First-principles data

Crystal & Theory & Signed vertical distance of Rh above the clean slab's top atoms [Å] & Deviation of the rhodium atom from the regular lattice position [Å] & Shortest Rh–Si distance [Å] & Shortest Rh–Mo distance [Å] & net Bader charge of Rh [e] & Maximum host-atom displacement [Å] \\
\hline
single Rh-for-Si substitution 2.3 Å deep in the Mo/Si-terminated (110) slab of tetragonal MoSi$_2$ & rev-vdW-DF2 & -2.17 & 0.18 & 2.50 & 2.56 & -0.70 & 0.10 \\